According to PBEsol+DMFT, HfCo2P2 (space group P-3m1) has a largest local d moment surviving at long times in the paramagnet of 0.137 μB, a max. instantaneous d moment of 1.379 μB and a mass enhancement factor of 1.233. At the HSE12s level, Mn₂Fe₂PtNi (space group Amm2) shows a DOS near EF (about ±0.4 eV) of 0.391 states/eV per atom, a spin polarisation near the Fermi level of -56.33 % and a largest single-site spin moment (m_max) of 3.973 μB. At the PBEsol level, RbCdSbBr2Cl4 (space group C2) shows a shear modulus (VRH average) of 4.54 GPa, an aggregate Young's modulus Y (VRH) of 12.25 GPa, a Γ-point frequency of the computational cell's topmost phonon branch of 232.0 cm^-1, a ΔH_mix relative to RbCdSbCl₆ (P312) and RbCdSbBr₆ (P312) of -0.474 meV/atom, a ν (Hill average) of 0.348 and a vL (polycrystal) of 2.392 km/s. At the PBEsol+SOC level, the (100) surface of NpOSe (space group P4/nmm) (3.8 Å film) (remark: doubtful) shows a calculated bandgap energy of 0.00 eV. At the LDA level, Pt₂CoNiAl₆ (space group Pm) (remark: doubtful: it includes the strain energy of another functional's geometry) shows a ΔH_mix relative to PtNiAl₃ (P21/m) and PtCoAl₃ (P21/m) of -5.364 meV/atom. According to PBEsol, Co₂PtCu₂Al₃ (space group Pmm2) has a DOS near EF (about ±0.4 eV) of 0.496 states/eV per atom. According to SCAN+rVV10, a neutral Pt-site vacancy (VPt) (site 2 of 3) in TiPt₃SSe₇ (space group Cm) (24-atom supercell) has a calculated energy gap between occupied and unoccupied states of 0.000 eV. At the HSE06 level, Te substituting for P in rock-salt InP (space group Fm-3m) (1 in 27) (remark: doubtful) shows a DOS near EF (about ±0.4 eV) of 0.324 states/eV per atom.